Computed values

the gas-phase dissociation NiCl2(NH3)⁺ → NiCl(NH3) + Cl⁺; ωB97M-V//ωB97X-D3(BJ) (remark: not checked against measurements; a ground state's spin is unsure; spin-contaminated); energy of dissociation at 0 K 6.33 eV
gas-phase dissociation Rh(MeCp)(C2H4)⁻ → Rh(MeCp)⁻ + C2H4; ωB97M-V//ωB97X-D3(BJ) (remark: not checked against measurements); energy of dissociation at 0 K 2.22 eV
gas-phase dissociation Hf(OMe)4(NCMe)⁺ → Hf(OMe)4 + MeCN⁺, NCMe: acetonitrile; ωB97M-V//ωB97X-D3(BJ) (remark: not checked against measurements); energy of dissociation at 0 K 4.26 eV
gas-phase dissociation BCl(NEtMe)⁺ → B(NEtMe)⁺ + Cl; ωB97M-V//ωB97X-D3(BJ) (remark: not checked against measurements); energy of dissociation at 0 K 5.64 eV
gas-phase dissociation TaCl4(dmae)⁻ → TaCl4 + dmae⁻, dmae: 2-dimethylaminoethoxo; ωB97M-V//ωB97X-D3(BJ) (remark: not checked against measurements); energy of dissociation at 0 K 5.21 eV
the gas-phase dissociation CF3CH=CHCF3⁺ → CF3CHCHCF2 + F⁺, parent molecule: (E)-1,1,1,4,4,4-hexafluoro-2-butene; ωB97M-V//ωB97X-D3(BJ) (remark: not checked against measurements); energy of dissociation at 0 K 10.80 eV
gas-phase dissociation SbH2(NHMe)⁻ → SbH(NHMe)⁻ + H; ωB97M-V//ωB97X-D3(BJ) (remark: not checked against measurements; the ion is at best metastable); energy of dissociation at 0 K 1.23 eV
gas-phase dissociation LaH(NHMe)2⁺ (rearranged) → La(NHMe)2 + H⁺; ωB97M-V//ωB97X-D3(BJ) (remark: not checked against measurements); energy of dissociation at 0 K 10.45 eV
gas-phase dissociation AlH2(OiPr)⁻ → AlH(OiPr)⁻ + H; ωB97M-V//ωB97X-D3(BJ) (remark: not checked against measurements); energy of dissociation at 0 K 2.43 eV
gas-phase dissociation InH2(SiMe3)⁺ (in loosely held pieces) → InH(SiMe3) + H⁺; ωB97M-V//ωB97X-D3(BJ) (remark: not checked against measurements); energy of dissociation at 0 K 9.76 eV
the gas-phase dissociation TiCl4(AsH3)⁺ → TiCl3(AsH3)⁺ + Cl; ωB97M-V//ωB97X-D3(BJ) (remark: not checked against measurements); energy of dissociation at 0 K 1.52 eV
loss of H⁻ from gaseous ZnH(SiH3)⁻ to give Zn(SiH3); ωB97M-V//ωB97X-D3(BJ) (remark: not checked against measurements); energy of dissociation at 0 K 2.53 eV
formation of the Cl⁺ fragment ion from gaseous InCl2Br⁺ by neutral loss of InClBr; ωB97M-V//ωB97X-D3(BJ) (remark: not checked against measurements); energy of dissociation at 0 K 6.07 eV
formation of the I⁺ fragment ion from gaseous GaOI⁺ by neutral loss of GaO; ωB97M-V//ωB97X-D3(BJ) (remark: not checked against measurements); energy of dissociation at 0 K 3.17 eV
gas-phase dissociation HfMe(OMe)⁻ → HfMe + OCH3⁻; ωB97M-V//ωB97X-D3(BJ) (remark: not checked against measurements); energy of dissociation at 0 K 3.88 eV
gas-phase dissociation SbPhCl2⁺ → SbCl2 + Ph⁺; ωB97M-V//ωB97X-D3(BJ) (remark: not checked against measurements); energy of dissociation at 0 K 1.99 eV
loss of I⁻ from gaseous PbI3⁻ to give PbI2; ωB97M-V//ωB97X-D3(BJ) (remark: not checked against measurements); energy of dissociation at 0 K 1.90 eV
gas-phase dissociation Ir(EtCp)(cod)⁺ → Ir(EtCp) + cod⁺, cod: 1,5-cyclooctadiene; ωB97M-V//ωB97X-D3(BJ) (remark: not checked against measurements); energy of dissociation at 0 K 7.17 eV
SiH⁺ + NH2 dissociation channel of isolated SiH(NH2)⁺; ωB97M-V//ωB97X-D3(BJ) (remark: not checked against measurements); energy of dissociation at 0 K 3.83 eV
the gas-phase dissociation AsHI⁺ → AsI⁺ + H; ωB97M-V//ωB97X-D3(BJ) (remark: not checked against measurements); energy of dissociation at 0 K 2.67 eV
gas-phase dissociation SF3Cl⁺ (in loosely held pieces) → SF3 + Cl⁺; ωB97M-V//ωB97X-D3(BJ) (remark: not checked against measurements); energy of dissociation at 0 K 5.02 eV
GaCl⁺ + OH dissociation channel of isolated GaCl(OH)⁺; ωB97M-V//ωB97X-D3(BJ) (remark: not checked against measurements); energy of dissociation at 0 K 3.94 eV
loss of Cl⁻ from gaseous InCl2(NH2)⁻ to give InCl(NH2); ωB97M-V//ωB97X-D3(BJ) (remark: not checked against measurements); energy of dissociation at 0 K 2.05 eV
gas-phase dissociation SiEt2Cl⁻ → SiEtCl + C2H5⁻; ωB97M-V//ωB97X-D3(BJ) (remark: not checked against measurements); energy of dissociation at 0 K 4.04 eV